Simulation summary

crystal, system, functional, remark, "E_seg,min (from a bulk Ru substitutional site, negative if bound) [eV]"
Mg at the (11-24)[1-100] symmetric tilt grain boundary in hcp Ru, one solute atom per 0.65 nm², RPBE, the same calculation in r2SCAN missed its lab check, -1.01